{"formula": "monoclinic HfO2", "sg": "P21/c", "case": "Ba on Hf's site next to Zr on Hf's site, charge -2", "xc": "DFT (r2SCAN)", "remark": "such values missed their lab check", "initial-state O 1s binding-energy shift from the perfect crystal (one atom 4.3 Å from the defect's centre) [eV]": -0.88, "initial-state O 1s binding-energy shift from the perfect crystal (one atom 4.4 Å from the defect's centre) [eV]": -0.68}
{"formula": "the reaction NH3* → NH2* + H* on Mo(321) precovered with 2.4 (Cp) per nm²", "case": "1.67 nm² cell", "xc": "harmonic transition-state theory on rev-vdW-DF2", "remark": "this method missed its lab check on clean surfaces' barriers; the layer rearranges into a lower form than its reference; the layer has a lower arrangement that the search missed", "log10 of the backward rate constant in s⁻¹ (300 °C, per site at unit coverages)": -4.8}
{"formula": "4H-SiC", "sg": "P63mc", "case": "Ru_{i} defect, overall spin moment 1 μB when the defect charge is +1, 0 μB when it is 0, metastable arrangement when it is 0", "xc": "HISS", "remark": "one charge is never the lowest (negative U); a lower electronic state was found; such barriers missed their lab check, and real ones can be far lower", "classical capture barrier from the configuration-coordinate curves (electron capture at charge +1) [eV]": 0.01, "Marcus capture barrier (electron capture at charge +1) [eV]": 0.01, "Marcus capture barrier (hole capture at charge 0) [eV]": 1.77}
{"formula": "alpha-quartz SiO2", "case": "H_{i}–V_{O} complex, overall spin moment 1 μB when the defect charge is 0, 0 μB when it is -1, metastable arrangement when it is 0", "xc": "hybrid DFT (HSE06)", "remark": "one charge is never the lowest (negative U); such values missed their lab check", "relaxation energy (charge 0, from the geometry of charge -1) [eV]": 2.18, "relaxation energy (charge -1, from the geometry of charge 0) [eV]": 2.67}
{"formula": "bare Rh(111)", "case": "band of the symmetric C-H stretch of CH3 bonded to Si (3 modes per cell) at the reacting site after the step SiMe3(NMe2) → SiMe3* + NMe2*, 1.0 nm² cell", "xc": "r2SCAN+rVV10", "remark": "the product may have lower forms", "mean length of the stretching bonds [Å]": 1.098, "Cartesian force constant between the bond's two atoms (along the bond) [eV/Å²]": 29.2}
{"formula": "Ga1 N1", "case": "Be_{i}–In_{Ga} complex, charge +2, atom: N with 1 Be at 1.63 Å, 3 Ga at 2.02 to 2.03 Å and 1 In at 2.21 Å, 1.6 Å from the defect", "xc": "r2SCAN ΔSCF", "remark": "such values missed their lab check", "core-level N 1s binding-energy shift (relative to the perfect crystal) [eV]": 1.27, "initial-state part of the N 1s shift (relative to the perfect crystal) [eV]": 1.30, "final-state (screening) part of the N 1s shift (relative to the perfect crystal) [eV]": -0.03}
{"formula": "decomposition of Rh(CH2CHCH2)(CO)* to Rh(CO)* + CH2CHCH2* on AlCl-covered Al/Rh-terminated RhAl(110) at 4.9 AlCl/nm²", "case": "1.01 nm² of surface per periodic cell", "xc": "RPBE//rev-vdW-DF2", "remark": "this method puts whole depositions too far uphill; an adsorbed state may be short-lived", "reaction energy (each species adsorbed separately) [eV]": -0.58}
{"formula": "tetragonal O4 Si1 Zr1", "sg": "I41/amd", "case": "V_{Zr}–P_{Si} complex, charge 0, spin 1/2, about C1 symmetry, nucleus: O with 1 Si at 1.70 Å and 1 Zr at 2.38 Å, with the most spin", "xc": "hybrid DFT (HSE06)", "remark": "this charge is never the stable one", "net p spin on the atom (in its PAW sphere) [electrons]": 0.703}
{"formula": "clean Ir(111) surface", "case": "band of the antisymmetric C-H stretch of CH3 bonded to Ga (4 modes per cell) at the reacting site after the step GaMe3 → GaMe2* + Me*, cell covering 1.0 square nanometres", "xc": "r2SCAN+rVV10", "remark": "the product may have lower forms", "mean length of the stretching bonds [Å]": 1.092, "Cartesian force constant between the bond's two atoms (along the bond) [eV/Å²]": 30.6}
{"formula": "amorphous Si3N4 with 4.3 F and 4.3 NH per nm²", "case": "surface N atom (bonded to N and 2 Si; 3.3 Å below the adsorbate-free surface's top heavy atom) beside adsorbed atomic O, coverage 0.86 per nm²", "xc": "r2SCAN+rVV10", "remark": "one small patch, and a learned potential made the glass; the surface is metastable, as it has a lower form; a bond of the surface opens", "bond length N-N [Å]": 1.45, "shortest bond length N-Si [Å]": 1.73, "longest bond length N-Si [Å]": 1.76}
{"formula": "ordered Hf0.5Zr0.5O2", "sg": "Pc", "case": "W_{Hf}–Sr_{Hf} complex, polar orthorhombic phase, Hf and Zr in alternate (001) planes, charge -2, spin 1, about C1 symmetry, nucleus: O with 1 W at 2.07 Å, 1 Hf at 2.13 Å and 1 Zr at 2.15 Å, 2.07 Å from the atom with the most spin", "xc": "DD-PBE0 on HSE06 geometries", "isotropic ¹⁷O hyperfine coupling a [MHz]": 1.91, "axial ¹⁷O hyperfine coupling b (A∥ = a + 2b) [MHz]": 1.95, "net spin on the atom (in its Voronoi cell) [electrons]": 0.064}
{"formula": "hydroxylated w-ZnO(0001) with a bridging OH coverage of 5.6 nm⁻²", "case": "surface O atom (bonded to H and Zn; accepting an H bond from O; 0.6 Å above the adsorbate-free surface's top heavy atom) beside the adsorbed product of the step O-SnMe3* + H2O → O-SnMe2(OH)* + CH4 (earlier: SnMe4 binds at O-H and loses Me as CH4), θ = 0.92 nm⁻²", "xc": "r2SCAN+rVV10", "remark": "the slab has an unscreened polarization field; the product may have lower forms", "bond length O-H [Å]": 0.96, "bond length O-Zn [Å]": 1.95, "hydrogen-bond length from H to its acceptor (accepted from O) [Å]": 1.53}